crystal, space group, system, method, remark, vacuum work function [eV], experiment
hcp Pd, P63/mmc, "(0001) surface, 9.1 Å film", optB86b-vdW, -, 5.51, Pd (Fm-3m): work function = 5.12 eV (given as minus the chemical potential of the bulk metal)
NaLiGaH2, I4mm, "(110) surface, 8.5 Å film", DFT (PBE), -, 2.20, -
(112̄0)-oriented hexagonal BeTiB surface, P6̄m2, 9.8 Å thick film, DFT (PBE), -, 4.28, -
zinc-blende FeN, F-43m, "(110) surface, 10.5 Å film", r2SCAN meta-GGA, doubtful, 5.14, -